First-principles data

Q: What does r²SCANh give for As3Bi5Se12 in Pm, No. 6 (remark: doubtful: it includes the strain energy of another functional's geometry)?
A: The Bi2Se3–As2Se3 mixing energy (Pnma endmembers as reference) is 26.68 meV atom⁻¹.